Th5Ru19P12 (P-62m) was studied in DFT (r2SCAN), where its shear modulus equals 104 GPa and its Young's modulus equals 271 GPa.
Cr2O8Zr (P-3m1) was studied in DFT (r2SCAN), where its shear modulus equals 22 GPa and its Young's modulus equals 52 GPa.
Within DFT (r2SCAN), BN2Zr4 (Cmcm) is found to have a shear modulus of 118 GPa and a Young's modulus of 296 GPa.
Within DFT (r2SCAN), NiCoTe2 (P-3m1) is found to have a shear modulus of 38 GPa and a Young's modulus of 96 GPa.